We ran binary-encounter-Bethe (BEB) theory on G0W0 levels//ωB97X-D3(BJ) on gaseous Ti(NHMe)(NMe2)3 (name: tris(dimethylamido)(methylamido)titanium) (remark: not checked against measurements) and found that its total ionization cross section at an incident electron energy of 8 eV is 0.0526 Å², its total ionization cross section at an incident electron energy of 10 eV is 1.34 Å², its total ionization cross section at an incident electron energy of 12 eV is 3.03 Å², its total ionization cross section at an incident electron energy of 15 eV is 6.64 Å², its total ionization cross section at an incident electron energy of 20 eV is 14.8 Å² and its total ionization cross section at an incident electron energy of 30 eV is 26.3 Å². We ran HISS + one-dimensional multiphonon theory with HSE06 coupling on a vacancy on the aluminum sublattice (V_Al) in zinc-blende aluminum arsenide (net spin 2 μB at charge -1 and 1 μB at charge -2) (remark: the spin is unsure; from an extrapolated curve; such values missed their lab check badly, and real capture can be far faster) and found that its electron-capture cross section of the -1 charge state at 300 K, direct multiphonon process is 2.3e-22 cm². We ran r2SCAN+rVV10 on the etch step (*N)3Si(OH) + H2O(g) → (*N)2Si(OH)2 + *NH (H2O breaking the Si-N back bond) on amorphous Si3N4 with 4.3 NH2 and 4.3 NH per nm² (at the Si that starts bonded to O at 1.65, N at 1.73, N at 1.78 and N at 1.79 Å, whose 1.79 Å bond breaks, 1.16 nm² cell) (remark: one patch of a glass that a learned potential made; one site of one small amorphous model; the surface is metastable, as it has a lower form) and found that its zero-point contribution to the activation barrier measured from the adsorbed reactant is -0.10 eV, its zero-point energy difference, transition state minus isolated reactants is 0.04 eV and its ΔE_ZPE of adsorption into the pre-reaction state is 0.14 eV. When Cl loss from adsorbed SiHCl3 to give SiHCl2* and Cl* on the Co/Si termination of CoSi(100) after preadsorption of 3.4 CH2CHCH2/nm² (1.17 nm² cell) is calculated with harmonic transition-state theory on optB88-vdW//rev-vdW-DF2 (remark: the same calculation in rev-vdW-DF2 missed its lab check on clean surfaces' barriers; the barrier may be too high, as the path starts above the reactants' lowest state; the layer rearranges into a higher form than its reference, and a lower one may exist; the barrier may be too low, as DFT didn't follow the whole path), the common logarithm of the reaction probability per surface collision from the gas phase at 300 °C, layer blocking not included is -4.3. We ran LC-ωPBE-D3(BJ)/SMD//B3LYP-D4 with no outer waters on the aqueous equilibrium [Ba(H2O)9]²⁺ + C2H3O2⁻ ⇌ [Ba(C2H3O2)(H2O)8]⁺ + H2O (ligand, in any protonation state: acetate) (remark: the same calculation in ωB97M-V/SMD missed its lab check; the method's mean absolute error on like measurements is 10.4 log units) and found that its decadic logarithm of the complexation constant at 25 °C is 2.3. We ran ωB97M-V/SMD//B3LYP-D4 on the wet-etch reaction in which aqueous HF2⁻ breaks the Ge-Ge bond of germanium modeled as a GeH2(GeH3)-GeH3 cluster (4 further explicit waters, etchant at 1 mol/L, direct path with no adduct) (remark: this method missed its lab check; no saddle was found, so a constrained structure stands in for it) and found that its electronic energy of the first transition state relative to the separated reactants (Ge-F forms and Ge-Ge breaks) is 102.6 kJ/mol. When WOCl4* on Si-terminated tetragonal WSi2(112) with O* preadsorbed at 12.1 nm⁻² (1.24 nm² cell) is calculated with rev-vdW-DF2 (remark: may include a further rebuilding of the surface; a rough estimate, and no saddle), the energy cost of forcing the molecule through the layer, with respect to the gas is 1.62 eV. When the band of the Mo-O stretch of O bonded to Mo and Sn (one mode per cell) at the reacting site after the step MoO2Cl2 → MoO2Cl* + Cl* on clean (110) facet of rutile SnO2 (1.3 nm² cell) is calculated with r2SCAN+rVV10 (remark: such values missed their lab check in r2SCAN+rVV10; the product may have lower forms), the harmonic frequency is 794 cm⁻¹. We ran LAK on r2SCAN geometries on an O atom (bonded to 1 In, 1 Ga and 2 Zn; 3.04 Å from the defect) at an O vacancy holding one H (charge +1; as H on metal; the missing O was bonded to 1 Ga and 2 Zn; nearest metals Zn at 1.8 Å, Ga at 1.8 Å, Ga at 2.8 Å, Zn at 2.9 Å and Zn at 3.4 Å) in amorphous mixed oxide of indium, gallium and zinc in the atomic proportions 1:3:6 (remark: such values missed their lab check; a learned potential made the glass) and found that its ¹⁷O NMR quadrupolar coupling parameter C_Q is 1.48 MHz. When a single O vacancy in the near-interface region of an amorphous SiO2/(-201)-oriented β-Ga2O3 structure (3.0 Å into the amorphous SiO2 from interface 1, at a site bonded to 2 Si) is calculated with HSE06 hybrid DFT (remark: one site in one model; a metastable level; this method missed its lab check), the (+1/0) trap energy level above the β-Ga2O3 valence band (ET − EV) is 1.52 eV, the transition level below conduction band of β-Ga2O3 (+1/0) is 2.67 eV, the thermodynamic charge-state transition energy (+1/0) measured from the valence band top of amorphous SiO2 is 2.29 eV and the (+1/0) charge transition level below the CBM of amorphous SiO2 is 5.18 eV. When an O atom (of a hydroxyl; neighbours In at 2.18 Å (which has 6 O), In at 2.25 Å (6 O); H at 0.967 Å; 0.97 Å from the defect) at interstitial H (charge +1; as a hydroxyl; nearest metals In at 2.7 Å, In at 2.8 Å, In at 3.0 Å, Ga at 3.2 Å and Ga at 3.3 Å) in reduced-density amorphous InGaZnO4 (ρ = 5.53 g cm⁻³) is calculated with LAK with a full core hole on r2SCAN geometries (remark: such values missed their lab check; a learned potential made the glass; includes a lasting rearrangement of the glass), the ΔE_onset (O K-edge XAS, relative to the same atom without the defect) is 1.58 eV and the centre-of-gravity shift of the O K-edge absorption spectrum with respect to the same atom in the defect-free cell is 0.57 eV. We ran r2SCAN on HSE06 geometries on the aluminum–tungsten complex (Al_Hf–W_Hf) in ordered Hf0.5Zr0.5O2 in Pc (polar orthorhombic phase, Hf and Zr in alternate (001) planes, charge 0, spin 1/2, about C1 symmetry, nucleus: W with 7 O at 1.89 to 2.29 Å, part of the defect and with the most spin) (remark: transition-metal guests' couplings missed their lab check; the orbital term is left out, and may be large; the isotropic part lacks core polarization; in a test radical the isotropic part was over 25% off the all-electron value) and found that its anisotropic ¹⁸³W hyperfine coupling constant b (A∥ = a + 2b) is -30.9 MHz. When the reaction Co* + F* + Al(CH3)3(g) → Co(CH3)* + AlF(CH3)2(g) at a top Co atom (originally bonded to 5 F) on CoF2(110) surface (1.25 nm² cell) is calculated with RPBE//r2SCAN+rVV10 (remark: not checked against measurements; its electronic state is in doubt), the ΔE_uptake of the ligand is 0.03 eV. When the reaction Hf-O + H2S → Hf-SH + H-O of one molecule with one Hf-O bond in amorphous HfO2 (at one 2.12 Å bond picked for a low transition state, with the attacked Hf bonded to 7 O, and the leaving O to 3 Hf at angles of 103° and 141° to the bond, at the transition state) is calculated with r2SCAN+rVV10 (remark: a learned potential made the glass; other bonds change too; the attacked bond doesn't fully break; a higher saddle may lie on the way), the Bader charge on the attacked Hf atom is 2.58 e, the atoms-in-molecules (AIM) net charge of the leaving oxygen is -1.31 e, the net Bader charge on the reacting molecule's S is -0.50 e and the Bader charge q(H) of the transferred atom is 0.36 e. We ran LC-ωPBE-D3(BJ)/SMD//B3LYP-D4 on Zr-O bond breaking by OH⁻(aq) in ZrO2 modeled as a Zr(OH)3-OZr(OH)3 cluster (1 further explicit water, etchant at 1 mol/L, hydrolysis) (remark: this method missed its lab check; the metal has fewer neighbors than in many solids, so may react far more easily than its film; the metal may hold too few waters; with so few waters the barrier may be far off; ωB97M-V's barriers on metals are below measured ones; forms with a further bridge, which can be much lower, were left out) and found that its Gibbs free energy of activation ΔG‡ at 25 °C for the greatest climb from the reactants or any previously reached minimum is 55.5 kJ mol⁻¹ and its log10 of the per-bond transition state theory rate in s⁻¹ at 25 °C in 1 M etchant is 3.1. We ran r2SCAN meta-GGA on an O atom (neighbours In at 1.99 Å (which has 4 O), In at 2.02 Å (5 O), Ga at 2.05 Å (5 O); 2.85 Å from the defect) at an O vacancy (charge +2; the missing O was bonded to 1 In and 2 Ga; nearest metals Ga at 2.4 Å, In at 2.5 Å, Ga at 2.5 Å, In at 3.1 Å and Ga at 3.6 Å) in amorphous InGaO_x (In/Ga = 1/2) (remark: not checked against measurements; a learned potential made the glass; includes a lasting rearrangement of the glass; without the cell's charged background, about 0.2 eV higher per unit of positive charge; with the core hole its sign may differ) and found that its initial-state O 1s binding energy relative to the average for oxygen in the defect-free film is -0.15 eV and its initial-state ΔBE(O 1s) vs. the same atom without the defect is -0.89 eV.